{"formula": "lithium chromium nitride (LiCr4N5)", "sg": "C2/m", "case": "(3 1 -2) surface plane", "xc": "r2SCAN meta-GGA", "E_surf [J/m2]": 1.29}
{"formula": "Ge3SiO", "sg": "P3", "case": "(2-1-11) surface", "xc": "r2SCAN meta-GGA", "remark": "may be polar", "E_surf [J/m2]": 1.20}